First-principles data

Within DFT-PBEsol, a (110) slab of Ti-V compound Ti3V in Cmcm (10.8 Å slab) is found to have a calculated electronic band gap of 0.00 eV.